- α-cristobalite SiO2(101) with 4.9 single silanols per nm², reaction O-Al(OiPr)2* + H2O → O-Al(OH)(OiPr)* + iPrOH (co-reactant's ligand exchange; following O-H* + Al(OiPr)3 → O-Al(OiPr)2* + iPrOH; the grafted Al is bonded to one O and one OH of the surface), 1.63 nm² cell: HSE06-D3(BJ)//r2SCAN+rVV10 (remark: r2SCAN+rVV10 missed its lab check on barriers; the path ends above the lowest product, and the step's own rise may be far lower) overall barrier (largest rise from any state to a later one, desorption included) 2.10 eV
- hydroxylated β-Ga2O3(010), with 5.8 terminal OH and 5.8 bridging OH per nm², reaction O-H* + HfCl4 → O-HfCl3* + HCl (first ligand exchange), 1.37 nm² cell: r2SCAN+rVV10 (remark: this method missed its lab check on barriers; a higher saddle may lie on the way; the path ends above the lowest product, and the step's own rise may be far lower) overall barrier (largest rise from any state to a later one, desorption included) 1.81 eV
- F penetration into NiSi(111) (Ni/Si termination), axis convention b < a < c, the least-bound F of an adlayer with θ(F) = 5.2 nm⁻² (4 per cell), other F atoms remaining on the surface, hop from the preferred site 0–2.15 Å deep to the preferred site 2.15–4.3 Å deep: RPBE on rescaled rev-vdW-DF2 geometries (remark: not checked against measurements; metastable, as a structure with another adatom moved lies lower) overall barrier (without zero-point energy) 0.45 eV
- zinc-blende ZnS(110), with one H₂S for each top Zn, a third of them split into SH and H, reaction S-H* + SiH3(NiPr2) → S-SiH3* + HNiPr2 (first ligand exchange), in-plane supercell area 1.22 nm²: rev-vdW-DF2//r2SCAN+rVV10 (remark: r2SCAN+rVV10 missed its lab check on barriers; a barrierless path may exist; a lower path may exist; the path ends above the lowest product, and the step's own rise may be far lower; the reference surface relaxed to a lower form) overall barrier (largest rise from any state to a later one, desorption included) 1.12 eV
- migration of the Cl atom deeper into Rh at its (110) surface, 1.6 Cl/nm², surface → subsurface (2.15–4.3 Å), most stable sites: RPBE on rescaled rev-vdW-DF2 geometries (remark: not checked against measurements; a lower route may have been missed) overall barrier (without zero-point energy) 7.64 eV
- inward migration of F at the PtSi(011) surface with Si termination, b < a < c setting, F coverage 1.3 nm⁻², lowest-energy site ≤ 2.37 Å deep → lowest-energy site 2.37–4.73 Å deep: r2SCAN+rVV10 on rescaled rev-vdW-DF2 geometries (remark: not checked against measurements) overall barrier (without zero-point energy) 2.08 eV